Calculated properties

Q: What does GGA-PBEsol give for BeHgS2 (space group No. 8)?
A: The lowest optical phonon at the zone centre (negative if imaginary) is 23.81 cm⁻¹.

Q: What does EAM (force field) give for ZrAuCu (space group P-6m2)?
A: The lowest optical phonon at the zone centre (negative if imaginary) is -38.27 cm⁻¹.

Q: What does r²SCAN give for LiAlI4 (space group No. 82) (-1.5% biaxial strain in the (100) plane, other dimensions held)?
A: The lowest optical phonon at the zone centre (negative if imaginary) is 32.61 cm⁻¹.

Q: What does PET-OMat-S+D3(BJ) (machine-learned potential) give for InGaSe2 (space group P3m1) (+3% shear strain between [11-20] and [0001])?
A: The lowest optical phonon at the zone centre (negative if imaginary) is 17.12 cm⁻¹.